Crystal  Space group  Case  Theory  Mean distance to the nearest neighbour [Å]  Shortest distance from Ag to its first shell of neighbours [Å]  Longest distance from Ag to its first shell of neighbours [Å]
Ag (metallic silver)  No. 166  ε = +3% along [1-100], all other strain components zero  DFT-r2SCAN  2.887  2.887  2.952